Computed values

r2SCAN run on TiTa5C3 (C2/m), (20-1) surface finished: surface energy = 3.04 J/m2
r2SCAN run on layered perovskite Sr2RuO4 (I4/mmm), (001) surface finished: surface energy = 0.78 J/m2
r2SCAN run on tetragonal Pt₃Ru₄ (001) surface (I4/mmm) finished: surface energy = 1.77 J/m2
PBEsol run on tetragonal NbSiTi₂ (130) surface (P4₂/n) finished: surface energy = 2.38 J/m2
r2SCAN run on monoclinic S₆Sb₃Y (100) surface (P2₁/m) finished: surface energy = 0.15 J/m2
PBEsol run on tetragonal CoNb₄Si (001) surface (P4/mcc), no spin finished: surface energy = 2.80 J/m2
r2SCAN run on cubic As₇BiGa₈ (311) surface (F-43m) finished: surface energy = 0.74 J/m2
r2SCAN+rVV10 run on triclinic AgF₁₂Ta₂ (001) surface (P-1) finished: surface energy = 0.14 J/m2
r2SCAN run on α-B₃LaO₆ (10-1) surface finished: surface energy = 0.50 J/m2
r2SCAN run on tetragonal AgAlMg₂Se₄ (102) surface (I-42m) finished: surface energy = 0.51 J/m2
r2SCAN run on SrLaNiRuO6 (Pc), (011) surface (remark: may be polar) finished: surface energy = 1.29 J/m2
r2SCAN+rVV10 run on zinc-blende AsIn (331) surface (F-43m) finished: surface energy = 0.89 J/m2 [measured: AsIn (F-43m): surface energy = 0.43 J/m² (single crystal, (110) face, indentation)]